DFT results

formula, space group, case, functional, result
ScFeSi, "Pnma, orthorhombic", -, r2SCAN, average self-force constant of Sc 140 N/m; average self-force constant of Fe 135 N/m; average self-force constant of Si 168 N/m
Sr₂GaGeP, "P2₁/m, monoclinic", -, HSE06 + spin-orbit coupling, intrinsic S(300 K) along the σ_max axis 397 uV/K; intrinsic S(600 K) along the σ_max axis 214 uV/K; intrinsic S(900 K) along the σ_max axis 149 uV/K; undoped Seebeck coefficient along the second-best conducting direction at 300 K -376 uV/K; undoped Seebeck coefficient along the second-best conducting direction at 600 K -219 uV/K; undoped Seebeck coefficient along the second-best conducting direction at 900 K -150 uV/K
(H3O)2ZrF6, C2/c, -, r²SCAN+rVV10, vibrational free energy at 50 K 159 meV per atom; vibrational free energy at 100 K 158 meV per atom; vibrational free energy at 200 K 150 meV per atom; vibrational free energy at 298 K 138 meV per atom; vibrational free energy at 600 K 72 meV per atom; vibrational free energy at 1000 K -59 meV per atom
MnSc₂O₄, "Fd3̄m, cubic", -, r²SCAN+U, d_NN(Mn–O) 2.09 Å; d_NN(Sc–O) 2.11 Å
Li₃BP₂O₈, "P1̄, triclinic", mobile electrons, HSE06 + spin-orbit coupling, largest ratio of power factor to scattering time at 300 K 3.3 ×10¹⁰ W/(m K² s); largest ratio of power factor to scattering time at 600 K 9.1 ×10¹⁰ W/(m K² s); largest ratio of power factor to scattering time at 900 K 16 ×10¹⁰ W/(m K² s)
RbTmO₂, "R3̄m, rhombohedral", -, r2SCAN, specific heat c_v at 298 K 0.302 J g⁻¹ K⁻¹
K₅CuSb₂, "R3̄m, rhombohedral", -, r²SCAN+rVV10 and r²SCAN, strongest IR peak position 96 cm⁻¹; integrated intensity of the strongest infrared absorption band 181 km/mol; ΣI_IR 742 km/mol; maximum polar-mode LO frequency ω_LO 255 cm⁻¹
CuZnRhF₆, "P4₂nm, tetragonal", -, r2SCAN, average self-force constant of Cu 103 N/m; average self-force constant of Zn 144 N/m; average self-force constant of Rh 481 N/m; average self-force constant of F 108 N/m